Calculated properties

## Al at the Σ9 (114)[1-10] symmetric tilt grain boundary in fcc Cu, substituting for Cu on the boundary plane, one solute atom per 1.08 nm²
r²SCAN results
remark: this method missed its lab check
impurity segregation energy with respect to the substitutional position in bulk Cu (negative = attractive): -0.02 eV